Q: What does DFT (r2SCAN) give for the La3S4/3C-SiC(100) interface?
A: The interfacial energy γ is 2.04 J/m².

Q: What does DFT (r2SCAN) give for the Lu5Si3/Si(100) interface, with N segregated at the interface?
A: The interfacial energy γ is 0.47 J/m².

Q: What does DFT (r2SCAN) give for the ErGa3/3C-SiC(110) interface?
A: The interfacial energy γ is 1.89 J/m².

Q: What does DFT (r2SCAN) give for the Ti5Ge3/ZnTe(110) interface?
A: The interfacial energy γ is 0.87 J/m².

Task: estimate the DFT (r2SCAN) result for the NbPtSi/AlGaSb2(001) interface.
Answer: interfacial energy γ 1.07 J/m²

Q: What does DFT (r2SCAN) give for the Hf2Ni/N-terminated diamond(100) interface?
A: The interfacial energy γ is 1.54 J/m².

Q: What does DFT (r2SCAN) give for the MgLa/Ge(110) interface?
A: The interfacial energy γ is -1.75 J/m².

Q: What does DFT (r2SCAN) give for the MoSi2/Si(100) interface?
A: The interfacial energy γ is 1.71 J/m².

Q: What does DFT (r2SCAN) give for Ag3Sb on AlGaN2(0001)?
A: The interfacial energy γ is 1.45 J/m².

Q: What does DFT (r2SCAN) give for ZrGa on 6H-SiC(000-1)?
A: The interfacial energy γ is 1.66 J/m².

Task: estimate the DFT (r2SCAN) result for the ErSi/Si(100) interface, with S segregated at the interface.
Answer: interfacial energy γ 0.57 J/m²

Q: What does DFT (r2SCAN) give for the ScRu/3C-SiC(110) interface?
A: The interfacial energy γ is 0.75 J/m².

Q: What does DFT (r2SCAN) give for TaC on Cd2SeTe(110)?
A: The interfacial energy γ is 1.31 J/m².

Task: estimate the DFT (r2SCAN) result for ZrCr2 on c-BN(110).
Answer: interfacial energy γ 2.88 J/m²

Task: estimate the DFT (r2SCAN) result for the ScRh/InGaP2(001) interface.
Answer: interfacial energy γ 0.21 J/m²

Q: What does DFT (r2SCAN) give for the ZrVSi/Si(100) interface?
A: The interfacial energy γ is 0.35 J/m².

Q: What does DFT (r2SCAN) give for the CoSi/InAlAs2(110) interface?
A: The interfacial energy γ is 1.65 J/m².

Q: What does DFT (r2SCAN) give for the CuGa2/AlN(0001) interface?
A: The interfacial energy γ is 1.38 J/m².

Task: estimate the DFT (r2SCAN) result for the NbGe2/diamond(110) interface.
Answer: interfacial energy γ 3.75 J/m²

Q: What does DFT (r2SCAN) give for the Hf2Au/Si(100) interface?
A: The interfacial energy γ is 0.51 J/m².

Task: estimate the DFT (r2SCAN) result for the VIr/InAs(100) interface.
Answer: interfacial energy γ 1.24 J/m²

Q: What does DFT (r2SCAN) give for the NiSb2/Ga2AsSb(001) interface?
A: The interfacial energy γ is 0.96 J/m².

Q: What does DFT (r2SCAN) give for the PdCoO2/InGaP2(110) interface?
A: The interfacial energy γ is -1.77 J/m².

Task: estimate the DFT (r2SCAN) result for NbRh3 on 4H-SiC(0001).
Answer: interfacial energy γ 0.64 J/m²